Computed values

| formula | theory | Hirshfeld charge on the Cu in the first reactant [e] | Si-H distance (reacting bond in the second reactant) [Å] | Si-H Mayer bond order (reacting bond in the second reactant) | Hirshfeld charge on the Si in the second reactant [e] |
|---|---|---|---|---|---|
| the gas-phase oxidative addition CuCp + SiH2Cl2 → CuH(SiHCl2)Cp | ωB97X-D3(BJ) | 0.42 | 1.47 | 0.94 | 0.35 |